DFT results

ordered YGe0.25Si0.75 [Pmm2] was studied in r2SCAN, where its density of electronic states at εF equals 0.46 per eV per atom.

Within r²SCAN+rVV10, TlReCl6 [R-3] is found to have a density of electronic states at εF of 0.58 per eV per atom.

Within r2SCAN, Nb14WIr [Cmmm] is found to have a density of electronic states at εF of 0.96 per eV per atom.

FeAl2B2 [P4/mbm] was studied in r2SCAN, where its density of electronic states at εF equals 0.30 per eV per atom.

Within r2SCAN, Nd3Ga [Pm-3m] is found to have a density of electronic states at εF of 1.30 per eV per atom.

CaAu6Al3 [P1] was studied in r2SCAN, where its density of electronic states at εF equals 0.34 per eV per atom.

Within r2SCAN, La2CoIr3As4 [P-4m2] is found to have a density of electronic states at εF of 0.44 per eV per atom.

Zr12AlSn3 [P4/mmm] was studied in r2SCAN, where its density of electronic states at εF equals 0.85 per eV per atom.

Within r²SCAN+rVV10, ordered Ba3AsI1.5Cl0.5 [C2/m] is found to have a density of electronic states at εF of 0.39 per eV per atom.

Y2MgPt3Si4 [P-4m2] was studied in r2SCAN, where its density of electronic states at εF equals 0.27 per eV per atom.

Zr2RuRh [P4/mmm] was studied in r2SCAN, where its density of electronic states at εF equals 0.77 per eV per atom.

Within r2SCAN, Ca3Mg2Rh [C2/c] is found to have a density of electronic states at εF of 0.62 per eV per atom.

Within r2SCAN, V2RuPt [C2/m] is found to have a density of electronic states at εF of 0.39 per eV per atom.

Ba2ScPt7As3 [I-4m2] was studied in r2SCAN, where its density of electronic states at εF equals 0.38 per eV per atom.

MgPdCuIn [F-43m] was studied in r2SCAN, where its density of electronic states at εF equals 0.29 per eV per atom.

Ca2NiPt3Sb4 [P-4m2] was studied in r2SCAN, where its density of electronic states at εF equals 0.48 per eV per atom.

Ag3ReBr8 [C222] was studied in r²SCAN+rVV10, where its density of electronic states at εF equals 0.41 per eV per atom.

LaPdGa11 [C2/m] was studied in r2SCAN, where its density of electronic states at εF equals 0.35 per eV per atom.

Within r²SCAN+U, In2VF4 [Pbam] is found to have a density of electronic states at εF of 0.021 per eV per atom.

PdIrTe6 [R-3] was studied in r²SCAN+rVV10, where its density of electronic states at εF equals 0.49 per eV per atom.

ScZrGe4 [Amm2] was studied in r2SCAN, where its density of electronic states at εF equals 0.27 per eV per atom.

Within r²SCAN+rVV10, BaAg2SiTe4 [I222] is found to have a density of electronic states at εF of 0.019 per eV per atom.

Ca8IrSn2 [C2/m] was studied in r2SCAN, where its density of electronic states at εF equals 0.47 per eV per atom.

Within r2SCAN, Sc2CoAgGa4 [Amm2] is found to have a density of electronic states at εF of 0.42 per eV per atom.